{"formula": "monoclinic HfO2", "sg": "P21/c", "case": "Lu on Hf's site next to Sn on Hf's site, charge 0, spin 1/2, about C1 symmetry, nucleus: Lu with 7 O at 2.13 to 2.39 Å, part of the defect, 4.5 Å from the atom with the most spin", "xc": "r²SCAN on HSE06 geometries", "remark": "the isotropic part lacks core polarization", "isotropic hyperfine constant a_iso of lutetium-175 [MHz]": 53.9, "anisotropic ¹⁷⁵Lu hyperfine constant b (A∥ = a + 2b) [MHz]": 16.2}
{"formula": "gas-phase protolysis WH2Cp2 + CH3CH(CH3)OH → WH(CH3CH(CH3)O)Cp2 + H2", "xc": "ωB97X-D3(BJ)", "S(TS) − S(separated reactants) at 298 K and 1 bar on the singlet spin surface [J/(mol K)]": -170.1, "ZPE correction to the singlet barrier height measured from the isolated reactants [kJ/mol]": -13.0}
{"formula": "beta-SiC", "case": "C-site Cr, +2 charge state with 2 unpaired electrons, Cr displaced to an interstitial-like position next to a vacancy", "xc": "PBEsol", "remark": "from a small supercell, whose images affect the defect strongly", "interatomic distance between Cr and the 7th nearest of the silicon atoms neighboring it or its starting position [Å]": 3.63}
{"formula": "amorphous In-Ga oxide (In:Ga = 2:1)", "case": "Ga atom (bonded to 4 O; 3.19 Å from the defect) at interstitial H (charge -1; as H on metal; nearest metals In at 1.8 Å, In at 2.0 Å, In at 2.1 Å, Ga at 3.2 Å and In at 3.5 Å)", "xc": "HSE06 on r²SCAN geometries", "remark": "such values missed their lab check; a learned potential made the glass; usually not the lowest form at this charge", "C_Q(⁷¹Ga) [MHz]": 7.6}
{"formula": "O-substituted AlSb (F-43m, 3.12% O occupancy on the Sb site, 5.4×10²⁰ cm⁻³)", "case": "periodic array of neutral dopants, at the undoped r2SCAN+rVV10 lattice, a competing form, site symmetry -43m", "xc": "r2SCAN", "remark": "not checked against measurements", "energy referenced to the most stable defect geometry with local symmetry 3m [eV]": 0.65, "interatomic distance from O averaged over its first nearest neighbors (1NN) [Å]": 2.129, "displacement of the O atom from its ideal lattice site [Å]": 0.00}
{"formula": "In-Ga-Zn oxide (amorphous, 3:2:1 metal atomic ratio)", "case": "O atom (neighbours In at 2.10 Å (which has 6 O), Ga at 2.13 Å (5 O), In at 2.17 Å (6 O), In at 2.18 Å (5 O)), defect-free, melt-quenched sample 3, broadened by 1 eV, energy scale aligned to the experimental peak of ZnO", "xc": "r²SCAN with a full core hole", "remark": "not checked against measurements; a learned potential made the glass", "σ_peak (O K-edge absorption, 1st of 3 peaks) [Mb]": 1.15, "oxygen K-edge photoabsorption cross section at peak 2 of 3 [Mb]": 0.93, "O K-edge XAS peak height (absolute cross section, 3rd of 3 peaks) [Mb]": 0.81}
{"formula": "O-deficient site (V_O) with added H close to the a-HfO2/a-SiO2 interface", "case": "5.5 Å into the a-SiO2 from interface 1", "xc": "r2SCAN", "remark": "one site in one model; one charge is only metastable; the passivant doesn't stay bonded at the defect; the same calculation in HSE06 missed its lab check", "+3/+1 trap level above the valence band edge of amorphous HfO2 [eV]": -0.11, "+2/+1 trap level above the valence band edge of amorphous HfO2 [eV]": -1.66}
{"formula": "In-Ga-Zn oxide (amorphous, 2:1:3 metal atomic ratio)", "case": "Zn atom (bonded to 4 O; 2.58 Å from the defect) at interstitial H (charge -1; as a hydroxyl; nearest metals Zn at 2.5 Å, Zn at 2.6 Å, Zn at 2.6 Å, Ga at 2.7 Å and In at 2.7 Å)", "xc": "HSE06 on r²SCAN geometries", "remark": "such values missed their lab check; a learned potential made the glass; it may ionize in a larger cell; metals trap two of the electrons, and in HSE06 such forms are almost never as stable as charge +1", "C_Q(⁶⁷Zn) [MHz]": 26.8}
{"formula": "In-Ga-Zn oxide (amorphous, 5:1:6 metal atomic ratio)", "case": "O atom (bonded to 1 In and 2 Zn; to 2 In and 2 Zn without the defect; 3.43 Å from the defect) at an O vacancy with one H 2.6 Å away (charge -1; as H on metal; the missing O was bonded to 2 In and 2 Zn; the metals nearest to the vacant site are In at 1.6 Å, In at 1.9 Å, Zn at 2.6 Å, Zn at 2.7 Å and Zn at 2.9 Å)", "xc": "HSE06 on r²SCAN geometries", "remark": "such values missed their lab check; a learned potential made the glass; it may ionize in a larger cell; metals trap two of the electrons, and in HSE06 such forms are almost never as stable as charge +1", "¹⁷O quadrupolar coupling constant C_Q [MHz]": 4.34}
{"formula": "wurtzite GaN alloyed with Ca and Zr at 8.33% and 8.33% of the cation sites, respectively", "case": "(0001) epitaxial film, biaxial strain of 0%, alloy modelled by one Ga40Ca4Zr4N48 SQS, spatially uniform P reversal passing through hexagonal BN-like layers", "xc": "HSE06 on r²SCAN+rVV10 geometries", "computed bandgap (at the transition state) [eV]": 2.73}
{"formula": "wurtzite AlN", "sg": "P63mc", "case": "Ga on Al's site next to a vacancy of N, charge +2, spin 1/2, about Cs symmetry, nucleus: Al with 4 N at 1.88 to 1.89 Å, 3.13 Å from the atom with the most spin", "xc": "PBEsol on HSE06 geometries", "²⁷Al nuclear quadrupole coupling constant (NQCC) [MHz]": 0.75, "site spin magnetisation (Voronoi-cell integration) [electrons]": 0.005}
{"formula": "an O vacancy near the interface of amorphous Al2O3 on SnO(001)", "case": "6.1 Å into the amorphous Al2O3 from interface 2, at a site bonded to 3 Al", "xc": "HSE06+D3(BJ)", "remark": "one site in one model; one charge is only metastable; not converged with the cell's size; a lower structure may be missing; this method missed its lab check", "E(+2/0) − EV, with EV of SnO [eV]": 0.58, "conduction band minimum of SnO minus the (+2/0) charge transition level [eV]": -0.33, "+2/0 trap level above the valence band edge of amorphous Al2O3 [eV]": 3.94, "Ec − E(+2/0), amorphous Al2O3 [eV]": 1.50}